DFT results

Within ωB97M-V/SMD//B3LYP-D4 with no outer waters, the aqueous [Ti(C$_{3}$H$_{4}$O$_{3}$)(OH)$_{2}$(H$_{2}$O)$_{2}$] complex (distorted octahedral, singlet, ligand bound by 1 alcohol O and 1 carboxyl O; ligand, in any protonation state: L-lactate) is found to have a Wiberg bond order from Ti to the ligand's alcohol O of 0.98, a Wiberg index of the titanium–carboxyl oxygen bond of 0.44, a minimum titanium–hydroxide Wiberg bond index of 0.95, a largest Ti–O(hydroxo) Wiberg bond index of 0.96, a smallest Wiberg bond order among the Ti–OH2 bonds of 0.25 and a highest Wiberg bond index (WBI) between Ti and a coordinated water molecule of 0.29.